A15 Ta3Au [Pm-3n], Zr substituting for Au, 1 in 8 / HSE06 / mean density of states in a window of roughly ±0.4 eV centred on E_F 0.798 states/eV per atom
tetragonal Ti2NbIn [P4/mmm], neutral antisite In on the Nb sublattice, 32-atom cell / SCAN+rVV10 / mean density of states in a window of roughly ±0.4 eV centred on E_F 0.939 states/eV per atom